Within r2SCANh, AgVO3 (R-3) is found to have a calculated energy band gap of 2.33 eV. Within vdW-DF3-opt1, AgCu2InNi2 (P3m1, trigonal) is found to have a calculated energy band gap of 0.00 eV. ordered YTa0.5Nb0.5Sn (P-4m2, tetragonal) (sheared by +4.5% between the [110] and [001] axes) was studied in HSE06 hybrid DFT, where its calculated energy band gap equals 0.00 eV. Within DFT-LDA, IrPdSi (P4/nmm, tetragonal) (cell parameters taken from IrNiSi) is found to have a calculated energy band gap of 0.00 eV. Within MS2, Al2LaSi2 (P-3m1, trigonal) is found to have a calculated energy band gap of 0.00 eV. Within HSE06 hybrid DFT, ZrMo2O8 (zirconium(IV) molybdate) (P-3m1, trigonal) ([11-20] axis strained by +2%, remaining dimensions unchanged) is found to have a calculated energy band gap of 4.52 eV. NbTe5W (P2_1/m, monoclinic) was studied in rev-vdW-DF2, where its calculated energy band gap equals 0.00 eV. Within HSE06 hybrid DFT, RbMnBiCl6 (P312) (on the lattice of CsMnBiCl6) is found to have a calculated energy band gap of 4.61 eV. Within DFT-LDA, Ta4W5 (I4/mmm, tetragonal) is found to have a calculated energy band gap of 0.00 eV. Ir3Ni4Pd (Pmm2, orthorhombic) (cell parameters taken from Co3PdNi4) was studied in HSE06 hybrid DFT, where its calculated energy band gap equals 0.00 eV. antimonselite (diantimony triselenide) was studied in HSE06 hybrid DFT, where its calculated energy band gap equals 1.38 eV. In the lab, it shows a band gap of 1.2 eV (300 K). Cu2GeS4Sr (I-42m, tetragonal) (cell parameters taken from CaCu2GeS4) was studied in RS-DDH, where its calculated energy band gap equals 2.53 eV. As measured, unstrained Cu2GeS4Sr (trigonal) has a band gap of 2.8 eV.